a MnZnSe2(11-20) slab [No. 156] (8.1 Å film) was studied in PBEsol, where its electron affinity equals 4.49 eV.